| Compound | Symmetry | System | Theory | Core-level-to-VBM binding energy difference [eV] | Core-level shift [eV] | Initial-state contribution to the core-level shift [eV] | Screening contribution to ΔE$_B$ [eV] |
|---|---|---|---|---|---|---|---|
| In$_6$WO$_{12}$ | R$\bar{3}$, rhombohedral | O 1s core level, reference: IrO2, in space group 136 | DFT (r2SCAN) | 527.77 | -2.23 | -3.47 | 1.24 |
| Pt$_2$Sc$_2$O$_7$ | Fd$\bar{3}$m, cubic | Sc 2p core level, reference: scandium, in space group 194 | DFT (r2SCAN) | 399.68 | 1.38 | -0.70 | 2.08 |